Simulation summary

We ran r2SCAN on a Si dangling bond (backed by two C and one N) near the interface of nitrided SiO2 on 4H-SiC(11-20) (0.6 Å into the 4H-SiC from interface 2, total charge 0, reaction: Si-H → bare Si + H on a nearby anion) (remark: one path at one site in one model; the same calculation in HSE06 missed its lab check) and found that its ΔE‡ (forward) is 3.23 eV, its reverse activation energy is 1.39 eV and its EFS − EIS is 1.83 eV.
When a Si dangling bond back-bonded to two O atoms and one Si atom near the SiO2/Si0.75Ge0.25(110) interface (Si0.75Ge0.25 strained to Si) (1.4 Å into the amorphous SiO2 from interface 1, total charge 0, reaction: Si-H + H2O → Si-OH + H2) is calculated with RPBE (remark: one path at one site in one model; not checked against measurements), the ΔE‡ (forward) is 1.66 eV.